Calculated properties

Within DFT-HSE06, the (100) PdCu5 surface in Cmmm, no. 65 (3.7 Å film) is found to have a workfunction of 4.72 eV.
Within DFT-r2SCAN, the (10-10) Y3FeAl3Sn2 surface in P-62m, no. 189 (18.6 Å film) is found to have a workfunction of 3.38 eV.
the (11-20) Zr6AlO surface in R-3, no. 148 (12.5 Å film) was studied in vdW-DF3-opt1, where its workfunction equals 3.74 eV.
The (101) surface of ScCr2Ga4 in I4/mmm (11.8 Å film) was studied in DFT-PBEsol (remark: doubtful), where its workfunction equals 4.70 eV.
Within DFT-r2SCAN, the point defect P_Se in a sheet of ordered HfS1.5Se0.5 (1 in 6) is found to have a workfunction of 6.55 eV.
A (10-10) slab of tin arsenide (SnAs) (about 10 Å thick, with Au for the outermost As) was studied in DFT-PBEsol, where its workfunction equals 4.34 eV.
the (110) ordered Hf0.8Ti0.2Zn surface in P4/mmm, no. 123 (6.8 Å film) was studied in DFT-PBEsol, where its workfunction equals 4.37 eV.
Within DFT-r2SCAN, the (10-11) surface of WMoRu6 in P-3m1 (8.3 Å film) is found to have a workfunction of 4.77 eV.
Within DFT-PBEsol, the (11-20) Y4SeS2 surface in R-3m, no. 166 (7.7 Å film) is found to have a workfunction of 2.90 eV.
Within DFT-PBEsol, the (11-20) surface of Sr3Ca5 in R-3m (6.0 Å film) is found to have a workfunction of 2.74 eV.
the (101) Ti4CoBi2 surface in I4/mcm, no. 140 (6.5 Å film) was studied in HSEsol, where its workfunction equals 3.71 eV.
The (110) surface of Ta3V in Fm-3m (9.1 Å film) was studied in r2SCAN+rVV10, where its workfunction equals 4.96 eV.